Computed values

Sb4SiTe7 in P-3m1, No. 164 by the study of doping limits (r2SCAN+rVV10, against HSE06's band edges) -> n-type doping limit below the conduction-band bottom 0.928 eV, p-type doping limit above the valence-band top 0.58 eV
Ba2Ti3Nb4O18 in P21/c, No. 14 by r2SCAN -> binding energy of a hydrogen-like donor 19.7 meV, orbital radius of a hydrogen-like donor 8.3 Å, static permittivity that screens a point charge 42.8
V8Cr in I4/mmm, No. 139, (100) surface by r2SCAN -> surface energy 2.5 J/m²
FeV16Si7O56 in P-1, No. 2 by HSE06 -> calculated band gap 1.8 eV